DFT results

With HSE06-D3(BJ) on r2SCAN+rVV10 geometries, we obtain for one Br atom on suspended monolayer h-BN with a tetravacancy from removing one N and its three nearest neighbours, its 6 edge atoms each passivated by one H (remark: r2SCAN+rVV10 missed the one such barrier measured; the atom probably desorbs more easily than it passes; partly strain, at r2SCAN+rVV10's lattice constant) a penetration barrier through the sheet from the landing site of 1.85 eV and a through-sheet barrier measured from the most strongly bound site of 1.89 eV.